{"formula": "β-Si3N4(0001) with 6.0 OH and 6.0 NH per nm², carrying the product of Ru(chd)(CO)3 → Ru(chd)(CO)2* + CO", "case": "H2 adsorbed, cell footprint 1.50 nm²", "xc": "transition-state theory on HSE06-D3(BJ)//r2SCAN+rVV10", "remark": "not checked against measurements; the reference surface relaxed to a lower form; the slab has a lower form", "log10 of the molecular desorption rate constant in s⁻¹ at 150 °C": 12.9, "log10 of the molecular desorption rate constant in s⁻¹ at 250 °C": 13.0, "log10 of the molecular desorption rate constant in s⁻¹ at 350 °C": 12.9, "log10 of the molecular desorption rate constant in s⁻¹ at 450 °C": 12.9}
{"formula": "non-crystalline HfO2 with an areal fluorine density of 6.7 atoms nm⁻²", "case": "bis(ethylcyclopentadienyl)ruthenium adsorbed, cell footprint 1.19 nm²", "xc": "r2SCAN+rVV10", "remark": "not checked against measurements; crowded by its periodic images; one patch of a glass that a learned potential made; the slab has a lower form", "E_ads of the molecule (negative = bound) [eV]": -1.44}
{"formula": "TiN(111) with a complete layer of O on the next layer's N sites and H on every third O, carrying the product of O-H* + MoO2Br2 → O-MoO2Br* + HBr", "case": "H2 adsorbed, 0.93 nm² periodic slab, gas held at 10 Pa", "xc": "transition-state theory on rev-vdW-DF2//r2SCAN+rVV10", "remark": "not checked against measurements; the reference surface relaxed to a lower form", "log₁₀ of the equilibrium fractional surface coverage of the undissociated molecule at 250 °C, reactions excluded": -7.0}
{"formula": "methylated amorphous SiO2 (a model of SiOCH), with 2.8 Si-CH3 and 1.4 OH per nm², carrying the product of O-H* + Mo(cht)(CO)3 → O-Mo(CO)3(cht·H)*", "case": "reaction Mo(CO)3(cht·H)* + H2 → MoH(CO)3* + cht·H2, 1.45 nm² periodic slab, gas held at 10 Pa", "xc": "transition-state theory on rev-vdW-DF2//r2SCAN+rVV10", "remark": "not checked against measurements; a higher saddle may lie on the way; one patch of a glass that a learned potential made; the precursor's own reaction is doubtful; the slab may have a lower form; with estimated vibrations", "log10 of the net turnover frequency in s⁻¹ at 150 °C, neglecting competing reactions": -9.6, "log10 of the net turnover frequency in s⁻¹ at 250 °C, neglecting competing reactions": -7.4, "log10 of the net turnover frequency in s⁻¹ at 350 °C, neglecting competing reactions": -5.8, "log10 of the net turnover frequency in s⁻¹ at 450 °C, neglecting competing reactions": -4.7}